Calculated properties

the gas-phase reaction B(OtBu)3 + H2S → B(OtBu)2(SH) + tBuOH by PBE0-D3(BJ) -> absolute wavenumber of the transition state's imaginary normal mode 566 1/cm, interatomic distance between sulfur and hydrogen in the transition state, for the bond that breaks 1.771 angstrom, interatomic distance between boron and oxygen in the transition state, for the bond that breaks 1.524 angstrom, R_TS(O-H) for bond formation 1.100 angstrom, R_TS(B-S) for bond formation 2.427 angstrom
gas-phase reaction Zn(C2H5)(dmap) → Zn(C2H5)(CH3) + CH3N(CH3)CH2CHO, dmap: 1-dimethylamino-2-propoxide by PBE0-D3(BJ) -> modulus of the imaginary harmonic frequency of the transition structure 336 1/cm, length of the breaking C-C bond at the TS 2.189 angstrom, Zn-N separation at the saddle point for the dissociating bond 2.217 angstrom, r(Zn···C) of the newly forming bond in the transition structure 2.171 angstrom
gas-phase reaction SiH3(NiPr2) → SiH(NiPr2) + H2 by PBE0-D3(BJ) -> absolute wavenumber of the transition state's imaginary normal mode 1199 1/cm, shortest Si-H distance in the transition state (breaking bond) 1.528 Å, longest Si-H distance in the transition state (breaking bond) 1.677 Å, forming H-H bond length in the transition state 1.148 angstrom
gas-phase reaction SeHBr → Se + HBr by PBE0-D3(BJ) -> absolute wavenumber of the transition state's imaginary normal mode 142 1/cm, interatomic distance between selenium and hydrogen in the transition state, for the bond that breaks 2.073 angstrom, interatomic distance between selenium and bromine in the transition state, for the bond that breaks 3.007 angstrom, R_TS(Br-H) for bond formation 1.478 angstrom
gas-phase reaction Ge2H6 → GeH(GeH3) + H2 by PBE0-D3(BJ) -> absolute wavenumber of the transition state's imaginary normal mode 1132 1/cm, shortest Ge-H distance in the transition state (breaking bond) 1.577 Å, longest Ge-H distance in the transition state (breaking bond) 1.699 Å, forming H-H bond length in the transition state 1.264 angstrom
the gas-phase reaction Ge(NHMe)4 → GeH(NHMe)3 + HN=CH2 by PBE0-D3(BJ) -> absolute wavenumber of the transition state's imaginary normal mode 626 1/cm, interatomic distance between carbon and hydrogen in the transition state, for the bond that breaks 1.896 angstrom, interatomic distance between germanium and nitrogen in the transition state, for the bond that breaks 2.111 angstrom, R_TS(Ge-H) for bond formation 1.758 angstrom
gas-phase reaction Hf(NHiPr)(NMe2)3 → HfH(NMe2)3 + HN=CMe2 by PBE0-D3(BJ) -> absolute wavenumber of the transition state's imaginary normal mode 154 1/cm, interatomic distance between carbon and hydrogen in the transition state, for the bond that breaks 2.078 angstrom, interatomic distance between hafnium and nitrogen in the transition state, for the bond that breaks 2.321 angstrom, R_TS(Hf-H) for bond formation 1.937 angstrom
gas-phase reaction W(O)HCl3 → WOCl2 + HCl by PBE0-D3(BJ) -> absolute wavenumber of the transition state's imaginary normal mode 621 1/cm, interatomic distance between tungsten and hydrogen in the transition state, for the bond that breaks 2.474 angstrom, interatomic distance between tungsten and chlorine in the transition state, for the bond that breaks 2.634 angstrom, R_TS(Cl-H) for bond formation 1.312 angstrom